DFT results

With hybrid DFT (HSE06), we obtain for Zn on In's site next to interstitial H in bixbyite In2O3 (Ia-3) (charge +1, spin 1/2, on the In site with 6 O at a mean 2.19 Å, about C1 symmetry, nucleus: In with 6 O at 2.14 to 2.21 Å, 2.16 Å from the atom with the most spin) an e²Qq/h of ¹¹⁵In of -85.9 MHz, a nuclear quadrupole coupling asymmetry η of 0.25, a N↑ − N↓ in the atom's Voronoi cell of -0.009 electrons, a s contribution to the site's PAW-sphere spin magnetisation of -0.005 electrons, a p-orbital spin population in the atom's PAW sphere of -0.007 electrons and a d contribution to the site's PAW-sphere spin magnetisation of -0.001 electrons.